First-principles data

When a free-standing ZrO₂ slab (parent phase: monoclinic P21/c, orientation: (1̄01), cation layers: 8) (adsorbate density 2 H₂O/35 Å² on each face) is calculated with r2SCAN+rVV10 (remark: not checked against measurements), the cation sublattice layer spacing L1–L2 (L1 at the surface, both faces averaged) is 1.901 Å, the cation sublattice layer spacing L2–L3 (L1 at the surface, both faces averaged) is 2.021 Å, the cation sublattice layer spacing L3–L4 (L1 at the surface, both faces averaged) is 1.986 Å and the cation sublattice layer spacing L4–L5 (L1 at the surface, both faces averaged) is 1.982 Å.
We ran r2SCAN+rVV10 on a free-standing HfO₂ slab (parent phase: monoclinic P21/c, orientation: (1̄11), cation layers: 5) (lattice relaxed parallel to the surface, original as-cut areas, both faces bare) (remark: not checked against measurements) and found that its cation sublattice layer spacing L1–L2 (L1 at the surface, both faces averaged) is 3.168 Å and its cation sublattice layer spacing L2–L3 (L1 at the surface, both faces averaged) is 3.159 Å.
When a free-standing (100) slab of tetragonal (P42/nmc) Hf₀.₅Zr₀.₅O₂ with 8 cation layers (1 NH-for-O substitution(s) per 37 Å² surface cell on each side, layer-by-layer Hf/Zr ordering, indices of the 3.6 × 3.6 × 5.2 Å bulk cell) is calculated with r2SCAN+rVV10 (remark: not checked against measurements; the film left that phase as it relaxed, and what it became depends on the search), the cation sublattice layer spacing L1–L2 (L1 at the surface, both faces averaged) is 1.205 Å, the cation sublattice layer spacing L2–L3 (L1 at the surface, both faces averaged) is 2.447 Å, the cation sublattice layer spacing L3–L4 (L1 at the surface, both faces averaged) is 1.327 Å and the cation sublattice layer spacing L4–L5 (L1 at the surface, both faces averaged) is 2.352 Å.
When an unsupported (001) nanosheet of 8 cation layers taken from the θ polymorph of Al₂O₃ (C2/m) (Miller indices referred to a 11.8 × 2.9 × 5.6 Å cell, clean surface) is calculated with r2SCAN+rVV10 (remark: not checked against measurements), the cation sublattice layer spacing L1–L2 (L1 at the surface, both faces averaged) is 2.632 Å, the cation sublattice layer spacing L2–L3 (L1 at the surface, both faces averaged) is 2.891 Å, the cation sublattice layer spacing L3–L4 (L1 at the surface, both faces averaged) is 2.602 Å and the cation sublattice layer spacing L4–L5 (L1 at the surface, both faces averaged) is 2.838 Å.
We ran r2SCAN+rVV10 on a free-standing brookite TiO₂ nanosheet with (100) faces and 8 cation layers (Miller indices referred to a 9.2 × 5.4 × 5.1 Å cell, clean surface) (remark: not checked against measurements) and found that its cation sublattice layer spacing L1–L2 (L1 at the surface, both faces averaged) is 2.282 Å, its cation sublattice layer spacing L2–L3 (L1 at the surface, both faces averaged) is 2.217 Å, its cation sublattice layer spacing L3–L4 (L1 at the surface, both faces averaged) is 2.350 Å and its cation sublattice layer spacing L4–L5 (L1 at the surface, both faces averaged) is 2.215 Å.
When a freestanding (101)-oriented rutile SnO₂ (P42/mnm) film 6 cation layers thick (adsorbate density 1 HCl/27 Å² on each face) is calculated with r2SCAN+rVV10 (remark: not checked against measurements), the cation sublattice layer spacing L1–L2 (L1 at the surface, both faces averaged) is 2.636 Å, the cation sublattice layer spacing L2–L3 (L1 at the surface, both faces averaged) is 2.659 Å and the cation sublattice layer spacing L3–L4 (L1 at the surface, both faces averaged) is 2.651 Å.
We ran r2SCAN+rVV10 on a free-standing fluorite (Fm-3m) CeO₂(111) slab with 2 cation layers (no adsorbates) (remark: not checked against measurements) and found that its cation sublattice layer spacing L1–L2 (L1 at the surface, both faces averaged) is 3.091 Å.
When a free-standing (110) film of 4 cation layers cut from rutile (P42/mnm) GeO2 (2×1 cell, with 2 × (O replaced by NH) on each face per 36 Å² cell) is calculated with r2SCAN+rVV10 (remark: not checked against measurements), the cation sublattice layer spacing L1–L2 (L1 at the surface, both faces averaged) is 3.115 Å and the cation sublattice layer spacing L2–L3 (L1 at the surface, both faces averaged) is 3.129 Å.
When a free-standing (10-10) film of 7 cation layers cut from α (corundum, R-3c) Ga2O3 (indexed on a 5.0 × 5.0 × 13.4 Å cell, bare) is calculated with r2SCAN+rVV10 (remark: not checked against measurements), the cation sublattice layer spacing L1–L2 (L1 at the surface, both faces averaged) is 1.196 Å, the cation sublattice layer spacing L2–L3 (L1 at the surface, both faces averaged) is 1.606 Å and the cation sublattice layer spacing L3–L4 (L1 at the surface, both faces averaged) is 1.412 Å.
We ran r2SCAN+rVV10 on the 8-cation-layer free-standing (101̄0) slab of hexagonal wurtzite AlN (P63mc) (no adsorbates) (remark: not checked against measurements) and found that its cation sublattice layer spacing L1–L2 (L1 at the surface, both faces averaged) is 2.614 Å, its cation sublattice layer spacing L2–L3 (L1 at the surface, both faces averaged) is 2.675 Å, its cation sublattice layer spacing L3–L4 (L1 at the surface, both faces averaged) is 2.684 Å and its cation sublattice layer spacing L4–L5 (L1 at the surface, both faces averaged) is 2.686 Å.
When a free-standing rock-salt (Fm-3m) MgO(100) slab with 5 cation layers (no adsorbates) is calculated with r2SCAN+rVV10 (remark: not checked against measurements), the cation sublattice layer spacing L1–L2 (L1 at the surface, both faces averaged) is 2.072 Å and the cation sublattice layer spacing L2–L3 (L1 at the surface, both faces averaged) is 2.099 Å.
When the 3-cation-layer free-standing (101̄0) slab of hexagonal wurtzite ZnO (P63mc) (no adsorbates) is calculated with r2SCAN+rVV10 (remark: not checked against measurements), the cation sublattice layer spacing L1–L2 (L1 at the surface, both faces averaged) is 2.686 Å.